Computed values

Compound  Space group  Functional  Elastic Debye temperature [K]
LaTaN2O  P21/m, No. 11  DFT (PBEsol)  312.5
AgGeSiP3  Cm  DFT (PBEsol)  359.9
Na2AgI2Cl  Immm, No. 71  MACE-MPA-0 (machine-learned potential)  122.2
ordered In0.4Ga0.6As0.4Sb0.6  Imm2, No. 44  DFT (PBEsol)  241.4
BaAgF6  C2/m, No. 12  DFT (PBEsol)  249.5
Sc3GaO  Pmmm, No. 47  r2SCAN meta-GGA  371.4
SrZn2Al5  Immm, No. 71  DFT (PBEsol)  399.1
MgCdZnHgS4  I-4  r2SCAN meta-GGA  247.5
Ca2PdCuAl4  Amm2, No. 38  DFT (PBEsol)  404.2
ScZr2Bi  Cmcm  DFT (PBEsol)  241.3
ordered Zn0.3Cd0.1Hg0.6S0.2Te0.8  Cm, No. 8  Stillinger-Weber (force field)  166.8
Pd8Ga2Ge  Immm, No. 71  DFT (PBEsol)  288.9
TaNb2Ge6  C222, No. 21  DFT (PBEsol)  465.8
Rb2TeO2F4  C2/m, No. 12  DFT (PBEsol)  194.6
TiMo11  Cmmm, No. 65  DFT (PBEsol)  461.8
CsMgTlTe2  C2/m, No. 12  r2SCAN meta-GGA  115.6
LaFeAl4  Pmma  DFT (PBEsol)  449.9
ordered Cs0.5Rb0.5VN2  F-43m, No. 216  HSE06 hybrid DFT  423.0
ordered Rb0.5K0.5CO  Cmcm, No. 63  SevenNet-0 (machine-learned potential)  252.5
MgAl2Se2S2  C2, No. 5  HSE06 hybrid DFT  309.7
Ba2PbSrO4  Cmmm, No. 65  MACE-MPA-0 (machine-learned potential)  296.5
Ta3V3N10  Amm2, No. 38  MACE-MPA-0 (machine-learned potential)  482.9
Zr2Ti3VN8  Cm, No. 8  PET-OMat-S (machine-learned potential)  782.9
CsFeI3  C2/m, No. 12  SevenNet-l3i5 (machine-learned potential)  79.17